Calculated properties

formula  symmetry  functional  remark  result
CaRu4Bi12  Im-3  r²SCAN  the magnetic order is undecided  largest atom-resolved magnetic moment 0.07 μ_B; magnetic polarization J 0.01 T; absolute spin polarisation at the Fermi level 11 %; energy change from FM to the most stable non-FM ordering 1 meV per magnetic atom
FePd₂Pt₅  I4/mmm  r²SCAN  -  largest atom-resolved magnetic moment 3.57 μ_B; magnetic polarization J 0.58 T; absolute spin polarisation at the Fermi level 8 %; energy change from FM to the most stable non-FM ordering 13 meV per magnetic atom
SrCaRu₂O₆  Pmc2₁  r²SCAN  -  largest atom-resolved magnetic moment 1.12 μ_B; magnetic polarization J 0.40 T; absolute spin polarisation at the Fermi level 100 %; energy change from FM to the most stable non-FM ordering 60 meV per magnetic atom
Sc₅Co  C2/m  r²SCAN  -  largest atom-resolved magnetic moment 1.28 μ_B; magnetic polarization J 0.08 T; absolute spin polarisation at the Fermi level 34 %; energy change from FM to the most stable non-FM ordering 8 meV per magnetic atom
beta-VTeO₄  -  HSE  the magnetic order is undecided  largest atom-resolved magnetic moment 0.69 μ_B; magnetic polarization J 0.14 T; energy change from FM to the most stable non-FM ordering 0.0 meV per magnetic atom
Ag₁₂Zn₁₂In₁₁NbSe₃₆  Cm  r2SCAN+rVV10  the magnetic order is undecided  largest atom-resolved magnetic moment 1.13 μ_B; magnetic polarization J 0.01 T; energy change from FM to the most stable non-FM ordering 0.0 meV per magnetic atom
perovskite GdScO₃  -  r2SCAN+rVV10  -  largest atom-resolved magnetic moment 6.85 μ_B; magnetic polarization J 0.00 T; energy change from FM to the most stable non-FM ordering -2 meV per magnetic atom
Mn₂FeGe₅  P4̄n2  r²SCAN  -  largest atom-resolved magnetic moment 2.72 μ_B; magnetic polarization J 0.00 T; absolute spin polarisation at the Fermi level 51 %; energy change from FM to the most stable non-FM ordering -133 meV per magnetic atom